At the HSE06+D3 level, HfCl2I2 in P2/c shows a ρ of 4.534 g/cc, a nearest-neighbor distance averaged over all atoms of 2.552 Å, a lattice parameter a of 6.678 Å, a lattice constant b of 8.984 Å, a c-axis lattice parameter of 6.235 Å and a conventional unit-cell parameter β of 99.85 degrees. At the DFT (PBEsol) level, V2CdCl6 in C2/m (remark: not the ground state) shows a maximum site-projected spin moment of 3.110 Bohr magnetons. According to DFT-LDA, LiSb3O4F2 in Amm2 (remark: doubtful: it includes the strain energy of another functional's geometry) has an E_f of -1.89 eV per atom. According to r2SCAN+rVV10, GeSc2STe3 in R3m (+1% biaxial strain in the (0001) plane) has a lattice parameter a of 3.973 Å, a c-axis lattice parameter of 40.73 Å, a ρ of 5.164 g/cc, a nearest-neighbor distance averaged over all atoms of 2.771 Å, a shortest bond length from Sc to its first coordination sphere of 2.735 Å and a longest Sc–neighbour distance in the first coordination sphere of 2.855 Å. According to r2SCAN+SOC, the cesium neodymium oxide CsNdO2 in R-3m (at 4 GPa) has a maximum site-projected spin moment of 2.651 Bohr magnetons and a maximum magnitude of the site-projected orbital moment of 0.567 Bohr magnetons. At the rSCAN level, the tungsten aluminum carbide W8Al3C in P422 shows a D(E) averaged from about 0.4 eV below to about 0.4 eV above E_F of 0.574 states/eV per atom. At the hybrid DFT (HSE06) level, the Sc-Ru-Al-Sn compound Sc3RuAl3Sn2 in P-62m (remark: doubtful: it includes the strain energy of another functional's geometry) shows an E_f of -0.74 eV per atom. At the hybrid DFT (HSE06) level, beta-tungsten monoboride in Cmcm shows a lowest zone-centre optic mode frequency (negative when imaginary) of 159.2 cm-1. At the SevenNet-0 (machine-learned potential) level, the Mo-Cu compound MoCu5 in Cmmm (on the lattice of MoNi5) shows a lowest zone-centre optic mode frequency (negative when imaginary) of 144.0 cm-1. According to DFT (PBEsol), Ge3HfO8 in P2/m (remark: without LO-TO splitting) has a highest phonon wavenumber at q = 0 (without LO–TO splitting) of 814 cm-1. According to BLYP, the Ga-Al compound GaAl5 in P-6m2 (remark: doubtful: it includes the strain energy of another functional's geometry) has an E_f of 0.09 eV per atom. At the DFT (r2SCAN) level, GeTiO4 in Cc (-2% biaxial strain in the (100) plane) shows a lowest zone-centre optic mode frequency (negative when imaginary) of 26.69 cm-1. At the DFT (r2SCAN) level, NiSc2SiO6 in R-3 shows an E_f of -2.95 eV per atom. At the mBEEF level, the cesium silver cadmium telluride CsAgCdTe2 in I-4m2 shows an E_f of -0.72 eV per atom. At the PET-OMat-S (machine-learned potential) level, the hafnium niobium titanium nitride HfNbTiN3 in P312 shows an elastic constant C44 of 122.4 GPa, a ν_VRH of 0.295, a polycrystalline longitudinal sound velocity of 6.840 km/s, a speed of sound (shear waves, polycrystal) of 3.688 km/s and a Θ_D (elastic) of 548.1 K. According to DFT (r2SCAN), the Sr-Zn-Bi compound Sr2ZnBi2 in Cmc21 has a lowest zone-centre optic mode frequency (negative when imaginary) of 46.57 cm-1. At the DFT (PBEsol) level, MgScTiCSn in Pmmm (+2.25% uniaxial strain along [010]) shows a lowest zone-centre optic mode frequency (negative when imaginary) of 122.8 cm-1. At the r2SCAN+D4 level, the gallium aluminum oxide GaAlO2 in R-3m (-1.2% uniaxial strain along [1-100]) shows a computed band-gap energy of 0.00 eV. At the revPBE0 level, CaYAsS in R3m shows a computed min. direct gap of 2.513 eV. According to hybrid DFT (HSE06), the calcium iridium platinum nitride Ca2IrPtN2 in Pmmm (remark: doubtful: it includes the strain energy of another functional's geometry) has an E_f of -0.65 eV per atom. According to HSE12s, the Nb-Ru compound Nb2Ru in P-3m1 (remark: without LO-TO splitting) has a highest phonon wavenumber at q = 0 (without LO–TO splitting) of 260 cm-1. According to DFT (PBEsol), MgCrO4 (magnesium chromate(VI)) in P21/c (on the lattice of MgMoO4) has a computed band-gap energy of 2.78 eV. At the hybrid DFT (HSE06) level, the hafnium niobium vanadium carbide Hf4NbVC6 in C2/m shows a lowest zone-centre optic mode frequency (negative when imaginary) of 85.35 cm-1. According to DFT (PBEsol), the barium gallium antimonide BaGa2Sb in P4mm has a K_0 of 36 GPa.